hybrid DFT (HSE06) gives ScCu₂ intermetallic (I4/mmm) (r2SCAN structure) an average Fermi velocity of 7.57 ×10⁵ m/s.

hybrid DFT (HSE06) predicts that β-La (r2SCAN structure) (remark: the structure isn't fully relaxed; the lattice has imaginary phonons at 295 K in one or more functionals) has an average Fermi velocity of 5.42 ×10⁵ m/s.

LAK predicts that scandium aluminum germanide (ScAlGe) (Cmcm) (r2SCAN structure, axes a < c < b) has an average Fermi velocity of 6.83 ×10⁵ m/s.

r2SCAN + spin-orbit coupling predicts that lanthanum ruthenium arsenide (LaRu₂As₂) (I4/mmm) (r2SCAN structure) has an average Fermi velocity of 5.34 ×10⁵ m/s.

DFT-PBEsol predicts that rhombohedral Ni₃C (r2SCAN structure) has an average Fermi velocity of 2.91 ×10⁵ m/s.

DFT-PBEsol gives La₃Sn₄ intermetallic (Cmcm) (r2SCAN structure, axes a < b < c) an average Fermi velocity of 3.84 ×10⁵ m/s.

LAK gives gamma-TiCu (P4/nmm) (r2SCAN structure) an average Fermi velocity of 4.36 ×10⁵ m/s.

LAK gives YPd₂Al intermetallic (P6₃/mmc) (r2SCAN structure) an average Fermi velocity of 6.50 ×10⁵ m/s.

hybrid DFT (HSE06) gives Lu₃Ru intermetallic (Pnma) (r2SCAN structure, axes c < a < b) an average Fermi velocity of 3.31 ×10⁵ m/s.

r2SCAN + spin-orbit coupling gives TaRuP (Pnma) (r2SCAN structure, axes b < a < c) an average Fermi velocity of 3.24 ×10⁵ m/s.

DFT (r2SCAN) predicts that Y₂Au₂Sn intermetallic (P4₂/mnm) (r2SCAN structure) has an average Fermi velocity of 5.87 ×10⁵ m/s.

LAK gives barium magnesium silicide (BaMg₂Si₂) (I4/mmm) (r2SCAN structure) an average Fermi velocity of 4.90 ×10⁵ m/s.

hybrid DFT (HSE06) gives Mg₅Tl₂ intermetallic (Ibam) (r2SCAN structure, axes c < a < b) an average Fermi velocity of 9.54 ×10⁵ m/s.

LAK predicts that zirconium nickel phosphide (ZrNiP₂) (P4/nmm) (r2SCAN structure) has an average Fermi velocity of 6.18 ×10⁵ m/s.

hybrid DFT (HSE06) predicts that C15 Al2Sc (Fd-3m) (r2SCAN structure) has an average Fermi velocity of 6.00 ×10⁵ m/s.

r2SCAN + spin-orbit coupling predicts that Ta₅Ge₃B (P6₃/mcm) (r2SCAN structure) has an average Fermi velocity of 3.98 ×10⁵ m/s.

DFT (r2SCAN) gives La₃Ni₃Zn intermetallic (Cmcm) (r2SCAN structure, axes a < b < c) an average Fermi velocity of 3.08 ×10⁵ m/s.

LAK gives Y₃Ni₆Al₂ intermetallic (Im3̄m) (r2SCAN structure) an average Fermi velocity of 2.78 ×10⁵ m/s.

LAK predicts that barium antimonide (BaSb₂) (P2₁/m) (r2SCAN structure, axes b < a < c) (remark: without dispersion, so weakly bound layers or chains may lie too far apart; its Fermi surface is small, so slight doping could change this greatly) has an average Fermi velocity of 3.17 ×10⁵ m/s.

DFT (r2SCAN) predicts that LaMg2Pd (Cmcm) (r2SCAN structure, axes a < c < b) has an average Fermi velocity of 4.51 ×10⁵ m/s.

DFT-PBEsol gives scandium osmium germanide (ScOsGe) (P6̄2m) (r2SCAN structure) an average Fermi velocity of 3.95 ×10⁵ m/s.

r2SCAN + spin-orbit coupling gives orthorhombic RhSi (r2SCAN structure, axes b < a < c) an average Fermi velocity of 3.62 ×10⁵ m/s.

DFT-PBEsol gives Pd5B2 (C2/c) (r2SCAN structure, axes b < c < a) an average Fermi velocity of 5.11 ×10⁵ m/s.

DFT-PBEsol gives CsCl-type LaIn (r2SCAN structure) (remark: the lattice has imaginary phonons at 295 K in one or more functionals) an average Fermi velocity of 5.80 ×10⁵ m/s.

hybrid DFT (HSE06) predicts that ordered Zr₀.₅Ti₀.₅Te₂ (P2/m) (r2SCAN structure, axes b < c < a) (remark: without dispersion, so weakly bound layers or chains may lie too far apart) has an average Fermi velocity of 5.00 ×10⁵ m/s.

DFT-PBEsol predicts that Zr₅Sb₃P (P6₃/mcm) (r2SCAN structure) has an average Fermi velocity of 3.26 ×10⁵ m/s.

LAK gives TiP-type HfAs (P6₃/mmc) (r2SCAN structure) an average Fermi velocity of 5.44 ×10⁵ m/s.

DFT-PBEsol gives ScAg4 (I4/m) (r2SCAN structure) an average Fermi velocity of 6.21 ×10⁵ m/s.

DFT (r2SCAN) predicts that C14 YOs₂ (P6₃/mmc) (r2SCAN structure) has an average Fermi velocity of 3.51 ×10⁵ m/s.

hybrid DFT (HSE06) gives A15 Mo3Pt (Pm-3n) (r2SCAN structure) (remark: the lattice has imaginary phonons at 295 K in one or more functionals) an average Fermi velocity of 5.08 ×10⁵ m/s.

LAK gives Lu₂Ni₂In intermetallic (Cmmm) (r2SCAN structure, axes c < a < b) an average Fermi velocity of 6.19 ×10⁵ m/s.

LAK predicts that PtIn intermetallic (C2/m) (r2SCAN structure, axes b < c < a) has an average Fermi velocity of 8.08 ×10⁵ m/s.